Simulation summary

Q: What does PBE+U give for orthorhombic KEuCo₄P₄ (#65)?
A: The length of lattice vector a is 5.252 Å, the b is 12.18 Å and the c-axis length is 5.269 Å.

Task: estimate the DFT-LDA result for monoclinic ordered GeS₀.₂₅Se₀.₇₅ (#6) (P = 1 GPa).
Answer: CBM effective mass 0.20 m_0